{"formula": "gaseous InMe2(SiMe3)", "case": "name: dimethyl(trimethylsilyl)indium", "xc": "binary-encounter-Bethe (BEB) theory on Hartree-Fock orbitals with an ωB97M-V threshold", "remark": "not checked against measurements", "Maxwell-averaged electron ionisation rate coefficient ⟨σv⟩ at Te = 2 eV [m³/s]": 8.1e-16, "Maxwell-averaged electron ionisation rate coefficient ⟨σv⟩ at Te = 3 eV [m³/s]": 5.5e-15, "Maxwell-averaged electron ionisation rate coefficient ⟨σv⟩ at Te = 5 eV [m³/s]": 3.2e-14, "Maxwell-averaged electron ionisation rate coefficient ⟨σv⟩ at Te = 10 eV [m³/s]": 1.6e-13}
{"formula": "monoclinic HfO2", "sg": "P2_1/c", "case": "interstitial silver (Ag_i), μ_tot(q = +2) = 1 μB, μ_tot(q = +1) = 0 μB", "xc": "HISS", "remark": "such values missed their lab check", "vertical PL energy, conduction band electron captured by the defect at q = +2 [eV]": 2.97, "vertical photoionization energy for electron emission from charge state +1 [eV]": 6.17}
{"formula": "Hf(NMe2)4 adsorbed on bare monoclinic ZrO2(-111)", "case": "molecular adsorbate, areal density 0.75 nm⁻²", "xc": "r2SCAN+rVV10", "deformation energy of the surface [eV]": 1.32, "adsorbate distortion energy [eV]": 2.54, "interaction energy of the deformed adsorbate and surface [eV]": -7.58, "ΔEc,nl on adsorption (nonlocal dispersion term) [eV]": -1.13}
{"formula": "methylated amorphous SiO2 (a model of SiOCH), with 2.8 Si-CH3 and 1.4 OH per nm²", "case": "H2 adsorbed on a full inhibitor layer of octylphosphonic acid (bound by OctPO3H2 + OH* → PC8H18O3* + H2O; 0.7 per nm²), 1.45 nm² cell, gas at 10 Pa", "xc": "transition-state theory on HSE06-D3(BJ)//r2SCAN+rVV10", "remark": "r2SCAN+rVV10 missed its lab check on layers' densities and losses; one patch of a glass that a learned potential made; the slab may have a lower form", "log10 θeq of the intact molecule at 250 °C, neglecting reactions": -7.0}
{"formula": "gas-phase reaction MgCp(iBu) → MgCp + iBu", "xc": "a collision-limit estimate on ωB97M(2)//PBE0-D3(BJ)", "remark": "not checked against measurements", "upper-limit estimate of log10(k∞ / s⁻¹) at T = 200 °C": -8.8, "upper-limit estimate of log10(k∞ / s⁻¹) at T = 300 °C": -3.9, "upper-limit estimate of log10(k∞ / s⁻¹) at T = 400 °C": -0.5}
{"formula": "gaseous AlFI2", "case": "name: fluorodiiodoaluminium", "xc": "ωB97M-V//ωB97X-D3(BJ)", "vertical ionization energy [eV]": 10.01, "adiabatic ionization energy [eV]": 9.76}
{"formula": "cubic Au", "sg": "Fm-3m", "case": "1/6[11-2](111) slip, in-plane biaxial strain of −2% (negative = compressive)", "xc": "LDA on r2SCAN geometries", "remark": "not checked against measurements", "unstable stacking-fault energy, relaxed only along the normal [mJ/m²]": 42.1, "γ-surface energy at the full slip vector, atoms relaxed only perpendicular to the slip plane [mJ/m²]": 1.6}
{"formula": "InGaZnO4 (amorphous, low density, 5.24 g/cm³)", "case": "O atom (neighbours Ga at 1.89 Å (which has 4 O), Zn at 1.89 Å (2 O), Zn at 1.97 Å (4 O); 3.33 Å from the defect) at an O vacancy (charge +1; the missing O was bonded to 2 In and 1 Zn; nearest metals Zn at 1.9 Å, In at 2.3 Å, In at 2.5 Å, Ga at 3.1 Å and Ga at 3.8 Å)", "xc": "HSE06 on r2SCAN geometries", "remark": "a learned potential made the glass; this form is never the stable one in HSE06", "integrated s spin density within the atom's PAW sphere [electrons]": 0.006, "atomic p spin population (PAW sphere) [electrons]": 0.038}